Relaxed structures from a DFT study of the reaction Ga-N-H* + AlCl3 → Ga-N-AlCl2* + HCl (next cycle's ligand exchange; following N-H* + GaMe3 → N-GaMe2* + CH4 and then N-GaMe2* + NH3 → N-GaMe(NH2)* + CH4 and then N-GaMe(NH2)* + NH3 → N-Ga(NH2)2* + CH4; the grafted Ga is bonded to one N and one NH2 of the surface) on β-Si3N4(0001) with 6.0 NH2 and 6.0 NH per nm²

They can include metastable forms, forms that only their symmetry keeps from distorting, and reference structures, such as a clean host or a free molecule. Many lattices were held, and may come from another functional. Learned potentials proposed many of the starting structures, and made any amorphous part.

A slab (1 Al, 2 Cl, 1 Ga, 47 H, 71 N and 45 Si atoms), relaxed in r2SCAN+rVV10 with the first 60 atoms held:
167
Lattice="13.1581 0 0 -6.5791 11.3953 0 0 0 25" pbc="T T F"
H 10.907 0.976 6
H 6.859 1.361 6
H 1.971 1.461 6
H 4.328 4.775 6
H 0.28 5.159 6
H 8.55 5.26 6
H -2.251 8.573 6
H 6.859 8.958 6
H 1.971 9.058 6
H 4.546 1.866 6.36
H -0.657 2.727 6.36
H 9.268 3.005 6.359
H -2.033 5.664 6.36
H 5.922 6.525 6.36
H 2.69 6.803 6.359
H 4.546 9.463 6.36
H -0.657 10.323 6.36
H -3.89 10.602 6.359
N 8.772 0 7.197
Si 10.487 0.212 7.197
Si 7.731 1.378 7.197
Si 1.52 2.207 7.197
N -0.203 2.392 7.197
N 4.609 2.426 7.197
N 8.752 2.779 7.197
N 2.193 3.798 7.197
Si 3.908 4.011 7.197
Si 1.152 5.177 7.197
Si 8.099 6.006 7.197
N -1.97 6.225 7.197
N 6.376 6.19 7.197
N 2.173 6.577 7.197
N -4.386 7.597 7.197
Si -2.672 7.809 7.197
Si 7.731 8.975 7.197
Si 1.52 9.804 7.197
N -0.203 9.989 7.197
N 4.609 10.023 7.197
N -4.406 10.375 7.197
N 4.386 0 8.649
N 10.985 1.02 8.649
N 1.97 1.372 8.649
N 6.782 1.406 8.649
Si 5.059 1.591 8.649
Si -1.152 2.42 8.649
Si 9.251 3.586 8.649
N -2.193 3.798 8.649
N 4.406 4.818 8.649
N 0.203 5.205 8.649
N 8.549 5.171 8.649
Si -1.52 5.39 8.649
Si 5.427 6.218 8.649
Si 2.672 7.384 8.649
N 4.386 7.597 8.649
N -2.173 8.617 8.649
N 1.97 8.969 8.649
N 6.782 9.003 8.649
Si 5.059 9.188 8.649
Si -1.152 10.017 8.649
Si -3.908 11.183 8.649
N 8.772 0.001 10.124
Si 10.493 0.203 10.099
Si 7.743 1.394 10.098
Si 1.504 2.207 10.101
N -0.219 2.396 10.093
N 4.615 2.411 10.087
N 8.758 2.799 10.097
N 2.192 3.798 10.131
Si 3.913 3.998 10.103
Si 1.156 5.187 10.105
Si 8.083 6.007 10.106
N -1.961 6.212 10.095
N 6.356 6.191 10.104
N 2.181 6.589 10.096
N -4.388 7.599 10.129
Si -2.666 7.795 10.103
Si 7.734 8.986 10.101
Si 1.509 9.807 10.094
N -0.215 9.976 10.094
N 4.613 10.01 10.096
N -4.401 10.386 10.09
N 10.98 1.016 11.543
N 6.797 1.417 11.546
Si 5.079 1.56 11.529
N 1.963 8.976 11.548
Si -3.903 11.197 11.543
N 1.951 1.37 11.552
Si -1.167 2.414 11.553
Si 9.242 3.614 11.559
N -2.195 3.805 11.648
N 4.409 4.791 11.567
N 0.217 5.228 11.563
N 8.525 5.187 11.565
Si -1.506 5.391 11.562
Si 5.413 6.204 11.569
Si 2.671 7.398 11.552
N -2.168 8.586 11.563
N 6.788 9.02 11.558
Si 5.063 9.204 11.573
Si -1.156 9.983 11.557
N -2.183 11.372 11.622
N 4.386 7.599 11.654
N -0.157 2.422 12.933
N 4.542 2.395 12.898
N 8.741 2.748 12.942
N -2.029 6.248 12.947
N 2.179 6.533 12.947
N -0.145 10.002 12.945
N -4.381 10.326 12.927
Si 10.488 0.227 13.007
Si 7.718 1.384 13.013
Si 1.537 2.206 13.015
Si 3.902 3.964 13.006
Si 1.149 5.164 13.027
Si 8.097 6.007 13.039
N 6.405 6.213 12.957
Si -2.696 7.819 13.029
Si 7.735 8.977 13.001
Si 1.555 9.842 12.982
N 4.543 10.048 12.952
N 8.774 0.028 13.164
N 2.193 3.797 13.169
N 8.75 7.602 13.182
H 4.137 1.768 13.593
H 9.508 2.682 13.615
H -0.486 3.109 13.614
H -2.447 5.614 13.63
H -3.607 10.242 13.59
H -0.481 10.697 13.615
H 2.91 6.528 13.657
H 5.959 6.641 13.774
N 10.909 1.163 14.397
N 6.711 1.29 14.414
N 2.11 1.385 14.42
N 0.156 5.096 14.435
N -2.272 8.737 14.426
N 2.149 9.037 14.435
H 1.907 0.404 14.538
H 11.88 1.405 14.536
H 6.016 2.015 14.536
N 4.419 4.673 14.483
N 8.658 5.197 14.452
H 1.876 8.062 14.531
Ga 4.434 9.002 14.514
N 6.76 9.176 14.457
H 8.376 4.236 14.586
H -0.528 5.832 14.554
H -1.295 8.94 14.583
H 5.414 4.723 14.666
H 6.806 10.157 14.722
H 4.344 6.447 14.986
H 7.097 8.627 15.248
H 10.461 0.888 15.259
H 7.208 1.115 15.278
H 2.06 1.897 15.29
H 3.921 4.351 15.303
H 0.66 4.928 15.298
H 8.571 5.73 15.31
H -2.736 8.455 15.281
H 1.833 9.532 15.265
N 4.538 7.369 15.357
N 4.544 9.81 16.386
H 5.28 10.484 16.572
H 3.688 10.223 16.745
Al 4.823 7.984 17.014
Cl 6.885 7.89 17.677
Cl 3.44 7.5 18.562

A slab (1 Al, 2 Cl, 1 Ga, 47 H, 71 N and 45 Si atoms), relaxed in r2SCAN+rVV10 with the first 60 atoms held:
167
Lattice="13.1581 0 0 -6.5791 11.3953 0 0 0 25" pbc="T T F"
H 10.907 0.976 6
H 6.859 1.361 6
H 1.971 1.461 6
H 4.328 4.775 6
H 0.28 5.159 6
H 8.55 5.26 6
H -2.251 8.573 6
H 6.859 8.958 6
H 1.971 9.058 6
H 4.546 1.866 6.36
H -0.657 2.727 6.36
H 9.268 3.005 6.359
H -2.033 5.664 6.36
H 5.922 6.525 6.36
H 2.69 6.803 6.359
H 4.546 9.463 6.36
H -0.657 10.323 6.36
H -3.89 10.602 6.359
N 8.772 0 7.197
Si 10.487 0.212 7.197
Si 7.731 1.378 7.197
Si 1.52 2.207 7.197
N -0.203 2.392 7.197
N 4.609 2.426 7.197
N 8.752 2.779 7.197
N 2.193 3.798 7.197
Si 3.908 4.011 7.197
Si 1.152 5.177 7.197
Si 8.099 6.006 7.197
N -1.97 6.225 7.197
N 6.376 6.19 7.197
N 2.173 6.577 7.197
N -4.386 7.597 7.197
Si -2.672 7.809 7.197
Si 7.731 8.975 7.197
Si 1.52 9.804 7.197
N -0.203 9.989 7.197
N 4.609 10.023 7.197
N -4.406 10.375 7.197
N 4.386 0 8.649
N 10.985 1.02 8.649
N 1.97 1.372 8.649
N 6.782 1.406 8.649
Si 5.059 1.591 8.649
Si -1.152 2.42 8.649
Si 9.251 3.586 8.649
N -2.193 3.798 8.649
N 4.406 4.818 8.649
N 0.203 5.205 8.649
N 8.549 5.171 8.649
Si -1.52 5.39 8.649
Si 5.427 6.218 8.649
Si 2.672 7.384 8.649
N 4.386 7.597 8.649
N -2.173 8.617 8.649
N 1.97 8.969 8.649
N 6.782 9.003 8.649
Si 5.059 9.188 8.649
Si -1.152 10.017 8.649
Si -3.908 11.183 8.649
N 8.775 -0.001 10.117
Si 10.497 0.204 10.103
Si 7.743 1.387 10.096
Si 1.502 2.208 10.1
N -0.218 2.39 10.093
N 4.621 2.421 10.091
N 8.756 2.792 10.09
N 2.196 3.796 10.128
Si 3.911 4.002 10.098
Si 1.153 5.182 10.1
Si 8.09 6.003 10.102
N -1.962 6.21 10.095
N 6.365 6.191 10.093
N 2.185 6.579 10.094
N -4.387 7.598 10.131
Si -2.663 7.795 10.101
Si 7.732 8.984 10.104
Si 1.514 9.806 10.108
N -0.215 9.984 10.091
N 4.625 10.014 10.109
N -4.408 10.39 10.096
N 10.983 1.013 11.546
N 6.796 1.419 11.546
Si 5.085 1.578 11.536
N 0.208 5.171 11.543
Si 5.42 6.234 11.545
Si 2.666 7.399 11.549
Si -1.163 10.007 11.547
Si -3.909 11.211 11.545
N 4.384 0 11.621
N 1.951 1.382 11.558
Si -1.165 2.407 11.556
Si 9.241 3.591 11.558
N 10.957 3.792 11.644
N 4.406 4.822 11.564
N 8.525 5.168 11.555
Si -1.503 5.369 11.551
N 4.387 7.611 11.61
N -2.162 8.596 11.554
N 1.96 8.978 11.571
N 6.797 9.01 11.58
Si 5.061 9.214 11.603
N -0.149 2.439 12.936
N 4.553 2.43 12.914
N 8.744 2.724 12.941
N -2.004 6.235 12.935
N 6.418 6.232 12.937
N 2.155 6.542 12.937
N -0.179 10.057 12.932
N -4.377 10.339 12.946
Si 10.492 0.217 13.019
Si 7.736 1.348 13.005
Si 1.539 2.224 13.018
Si 3.89 3.997 12.98
Si 1.141 5.174 13.015
Si 8.116 5.993 13.02
Si -2.658 7.805 13.013
Si 7.796 8.955 12.978
Si 1.511 9.814 13.032
N 4.607 10.056 13.012
N -4.368 7.578 13.146
N 2.204 11.385 13.127
N 2.208 3.819 13.17
H 4.11 1.796 13.583
H 9.522 2.623 13.603
H -0.481 3.127 13.616
H -2.421 5.608 13.627
H -3.587 10.248 13.592
H -0.497 10.78 13.581
H 5.943 6.738 13.699
H 1.851 7.223 13.656
H 3.864 7.306 13.949
H 5.649 4.673 14.285
N 6.739 1.239 14.415
N 10.865 1.195 14.39
N 2.141 1.428 14.428
N 0.167 5.111 14.427
N 8.662 5.169 14.425
N -2.254 8.726 14.416
H 11.836 1.459 14.499
H 8.442 4.184 14.491
N 4.653 4.589 14.532
H -0.522 5.843 14.536
N 1.688 8.862 14.46
H -1.281 8.991 14.505
H 1.909 0.453 14.551
H 6.065 1.971 14.578
N 6.965 9.065 14.574
Ga 4.941 9.283 14.722
N 4.365 7.527 14.807
H 2.568 8.624 14.91
H 4.587 3.757 15.126
H 7.161 8.243 15.146
H 7.367 9.856 15.073
H 10.52 0.764 15.245
H 0.995 9.067 15.167
H 7.25 1.015 15.261
H 2.033 1.953 15.288
H 0.717 5.011 15.275
H 8.473 5.635 15.305
H -2.611 8.346 15.284
Al 4.386 6.061 15.797
N 4.569 10.276 16.266
H 5.256 10.969 16.542
Cl 2.698 5.377 16.931
Cl 6.192 6.005 16.986
H 4.43 9.667 17.066

A slab (1 Al, 2 Cl, 1 Ga, 47 H, 71 N and 45 Si atoms), relaxed in r2SCAN+rVV10 with the first 60 atoms held:
167
Lattice="13.1581 0 0 -6.5791 11.3953 0 0 0 25" pbc="T T F"
H 10.907 0.976 6
H 6.859 1.361 6
H 1.971 1.461 6
H 4.328 4.775 6
H 0.28 5.159 6
H 8.55 5.26 6
H -2.251 8.573 6
H 6.859 8.958 6
H 1.971 9.058 6
H 4.546 1.866 6.36
H -0.657 2.727 6.36
H 9.268 3.005 6.359
H -2.033 5.664 6.36
H 5.922 6.525 6.36
H 2.69 6.803 6.359
H 4.546 9.463 6.36
H -0.657 10.323 6.36
H -3.89 10.602 6.359
N 8.772 0 7.197
Si 10.487 0.212 7.197
Si 7.731 1.378 7.197
Si 1.52 2.207 7.197
N -0.203 2.392 7.197
N 4.609 2.426 7.197
N 8.752 2.779 7.197
N 2.193 3.798 7.197
Si 3.908 4.011 7.197
Si 1.152 5.177 7.197
Si 8.099 6.006 7.197
N -1.97 6.225 7.197
N 6.376 6.19 7.197
N 2.173 6.577 7.197
N -4.386 7.597 7.197
Si -2.672 7.809 7.197
Si 7.731 8.975 7.197
Si 1.52 9.804 7.197
N -0.203 9.989 7.197
N 4.609 10.023 7.197
N -4.406 10.375 7.197
N 4.386 0 8.649
N 10.985 1.02 8.649
N 1.97 1.372 8.649
N 6.782 1.406 8.649
Si 5.059 1.591 8.649
Si -1.152 2.42 8.649
Si 9.251 3.586 8.649
N -2.193 3.798 8.649
N 4.406 4.818 8.649
N 0.203 5.205 8.649
N 8.549 5.171 8.649
Si -1.52 5.39 8.649
Si 5.427 6.218 8.649
Si 2.672 7.384 8.649
N 4.386 7.597 8.649
N -2.173 8.617 8.649
N 1.97 8.969 8.649
N 6.782 9.003 8.649
Si 5.059 9.188 8.649
Si -1.152 10.017 8.649
Si -3.908 11.183 8.649
Si 10.499 0.195 10.101
Si 7.744 1.393 10.099
Si 1.505 2.21 10.099
N -0.22 2.395 10.093
N 4.621 2.417 10.088
N 8.762 2.794 10.095
N 2.193 3.801 10.126
Si 3.913 4 10.101
Si 1.156 5.187 10.102
Si 8.085 6.01 10.103
N -1.964 6.211 10.094
N 6.357 6.193 10.101
N 2.182 6.589 10.094
N 8.767 7.601 10.124
Si -2.67 7.796 10.101
Si 7.729 8.99 10.115
Si 1.506 9.807 10.088
N -0.215 9.983 10.092
N 4.617 10.002 10.112
N -4.403 10.389 10.088
N 2.196 11.394 10.13
N 1.956 1.38 11.548
Si 5.083 1.572 11.534
Si 2.674 7.394 11.546
N 1.949 8.969 11.547
Si -1.172 9.993 11.545
Si -3.902 11.207 11.535
N 10.99 1.003 11.551
N 6.802 1.421 11.551
Si -1.165 2.412 11.554
Si 9.243 3.612 11.556
N -2.194 3.802 11.647
N 4.408 4.797 11.562
N 0.217 5.227 11.559
N 8.527 5.181 11.556
Si -1.507 5.391 11.56
Si 5.418 6.206 11.567
N -2.163 8.589 11.553
N 6.8 9.032 11.586
Si 5.079 9.201 11.603
N -2.183 11.389 11.61
N 4.386 7.6 11.667
N -0.153 2.428 12.93
N 4.555 2.41 12.913
N 8.747 2.744 12.941
N 6.416 6.208 12.95
N -2.012 6.254 12.943
N 2.192 6.518 12.945
N -0.17 10.022 12.937
N -4.365 10.345 12.915
Si 10.491 0.227 13.017
Si 7.719 1.388 13.02
Si 1.539 2.201 13.017
Si 3.902 3.978 13.003
Si 1.144 5.152 13.022
Si 8.112 6.015 13.025
Si -2.687 7.824 13.025
Si 1.515 9.858 12.953
N 4.531 10.03 12.999
N 8.768 7.598 13.143
Si 7.766 8.996 13.051
N 8.773 0.018 13.181
N 2.197 3.794 13.169
H 4.131 1.779 13.595
H 9.512 2.689 13.616
H -0.481 3.117 13.61
H -2.433 5.626 13.63
H 2.973 6.416 13.595
H -3.619 10.315 13.609
H -0.513 10.708 13.613
H 5.989 6.69 13.743
H 1.776 7.95 14.286
N 10.91 1.186 14.388
N 6.716 1.292 14.422
N 2.104 1.381 14.423
N 0.153 5.094 14.429
N 8.67 5.205 14.441
N -2.277 8.732 14.427
N 2.033 8.939 14.383
H 11.88 1.435 14.52
H 6.019 2.013 14.548
N 4.397 4.758 14.46
H -0.535 5.826 14.545
Ga 4.076 9.02 14.523
H 1.845 0.415 14.57
H 8.37 4.252 14.59
H 5.396 4.801 14.63
N 7.036 9.194 14.583
H -1.31 8.904 14.654
H 6.542 10.07 14.699
H 4.473 6.583 15.06
H 6.539 8.438 15.053
H -2.833 8.539 15.249
H 10.464 0.934 15.258
H 7.206 1.102 15.287
H 2.059 1.913 15.283
H 3.917 4.411 15.283
H 0.652 4.928 15.294
H 8.593 5.754 15.289
H 1.633 9.277 15.257
N 4.694 7.512 15.407
N 4.199 9.932 16.344
H 5.037 10.49 16.487
H 3.42 10.499 16.662
Al 4.263 8.127 17.062
Cl 2.209 7.778 17.65
Cl 5.639 7.898 18.654

A slab (1 Al, 2 Cl, 1 Ga, 47 H, 71 N and 45 Si atoms), relaxed in r2SCAN+rVV10 with the first 60 atoms held:
167
Lattice="13.1581 0 0 -6.5791 11.3953 0 0 0 25" pbc="T T F"
H 10.907 0.976 6
H 6.859 1.361 6
H 1.971 1.461 6
H 4.328 4.775 6
H 0.28 5.159 6
H 8.55 5.26 6
H -2.251 8.573 6
H 6.859 8.958 6
H 1.971 9.058 6
H 4.546 1.866 6.36
H -0.657 2.727 6.36
H 9.268 3.005 6.359
H -2.033 5.664 6.36
H 5.922 6.525 6.36
H 2.69 6.803 6.359
H 4.546 9.463 6.36
H -0.657 10.323 6.36
H -3.89 10.602 6.359
N 8.772 0 7.197
Si 10.487 0.212 7.197
Si 7.731 1.378 7.197
Si 1.52 2.207 7.197
N -0.203 2.392 7.197
N 4.609 2.426 7.197
N 8.752 2.779 7.197
N 2.193 3.798 7.197
Si 3.908 4.011 7.197
Si 1.152 5.177 7.197
Si 8.099 6.006 7.197
N -1.97 6.225 7.197
N 6.376 6.19 7.197
N 2.173 6.577 7.197
N -4.386 7.597 7.197
Si -2.672 7.809 7.197
Si 7.731 8.975 7.197
Si 1.52 9.804 7.197
N -0.203 9.989 7.197
N 4.609 10.023 7.197
N -4.406 10.375 7.197
N 4.386 0 8.649
N 10.985 1.02 8.649
N 1.97 1.372 8.649
N 6.782 1.406 8.649
Si 5.059 1.591 8.649
Si -1.152 2.42 8.649
Si 9.251 3.586 8.649
N -2.193 3.798 8.649
N 4.406 4.818 8.649
N 0.203 5.205 8.649
N 8.549 5.171 8.649
Si -1.52 5.39 8.649
Si 5.427 6.218 8.649
Si 2.672 7.384 8.649
N 4.386 7.597 8.649
N -2.173 8.617 8.649
N 1.97 8.969 8.649
N 6.782 9.003 8.649
Si 5.059 9.188 8.649
Si -1.152 10.017 8.649
Si -3.908 11.183 8.649
Si 10.491 0.204 10.096
Si 7.741 1.393 10.099
Si 1.508 2.206 10.1
N -0.217 2.397 10.093
N 4.617 2.41 10.094
N 8.759 2.795 10.098
N 2.195 3.796 10.134
Si 3.921 4.007 10.11
Si 1.155 5.183 10.101
Si 8.074 6.006 10.112
N -1.958 6.215 10.093
N 6.351 6.192 10.106
N 2.176 6.585 10.089
N -4.387 7.6 10.129
Si -2.668 7.795 10.103
Si 7.737 8.982 10.096
Si 1.507 9.803 10.091
N -0.216 9.975 10.1
N 4.608 10.014 10.088
N -4.395 10.382 10.088
N 2.191 11.393 10.133
N 10.977 1.024 11.541
N 1.951 1.358 11.55
Si 5.078 1.559 11.537
Si -1.169 2.42 11.548
Si 2.686 7.384 11.537
N 1.964 8.964 11.544
N 6.783 9.026 11.545
Si 5.061 9.19 11.548
Si -3.902 11.183 11.546
N 6.799 1.405 11.552
Si 9.239 3.633 11.55
N 4.405 4.801 11.573
N 0.211 5.229 11.558
N 8.55 5.202 11.563
Si -1.515 5.396 11.561
Si 5.461 6.206 11.636
N 4.385 7.599 11.644
N -2.164 8.581 11.569
Si -1.151 9.975 11.568
N -2.178 11.366 11.643
N -2.195 3.806 11.651
N -0.163 2.424 12.936
N 4.542 2.392 12.916
N 8.727 2.75 12.925
N 2.197 6.511 12.944
N 4.546 10.063 12.913
N -4.39 10.304 12.923
Si 10.491 0.239 13.006
Si 7.718 1.384 13.017
Si 1.532 2.194 13.007
Si 3.896 3.965 12.995
Si 1.145 5.146 13.012
Si 8.011 6.009 13.042
N -2.033 6.243 12.955
N 6.373 6.241 13.025
Si -2.711 7.809 13.028
Si 7.717 8.949 12.989
Si 1.577 9.842 12.966
N -0.124 9.987 12.962
N 8.779 0.027 13.185
N 2.186 3.781 13.158
N 8.743 7.593 13.199
H 3.012 6.346 13.534
H 4.106 1.76 13.588
H -0.456 3.161 13.583
H -2.502 5.603 13.601
H -3.612 10.208 13.581
H -0.459 10.694 13.622
H 9.352 2.927 13.702
H 1.95 7.957 14.298
N 6.722 1.3 14.424
N 2.106 1.369 14.411
H 11.899 1.467 14.419
H 5.368 4.986 14.442
N 0.143 5.078 14.414
N 8.66 5.18 14.446
N -2.271 8.736 14.422
N 2.219 8.946 14.39
H 1.917 0.382 14.51
N 11.026 0.954 14.486
H 6.012 2.014 14.531
N 4.381 4.73 14.463
H -0.567 5.793 14.513
H 5.574 6.985 14.547
Ga 4.383 9.074 14.47
N 6.732 9.228 14.452
H -1.29 8.932 14.565
H 6.757 10.236 14.606
H 8.178 4.318 14.673
H 10.354 1.47 15.036
H 4.146 6.563 15.141
N 4.82 7.333 15.197
H 7.209 8.8 15.247
H 1.807 9.311 15.246
H 7.204 1.118 15.294
H 2.021 1.869 15.285
H 4.153 4.183 15.286
H 0.636 4.914 15.282
H 8.626 5.786 15.261
H -2.72 8.445 15.281
N 4.53 9.772 16.363
H 5.149 10.576 16.374
H 3.656 10.099 16.764
Al 5.067 8.026 16.922
Cl 7.071 7.94 17.633
Cl 3.56 7.267 18.209
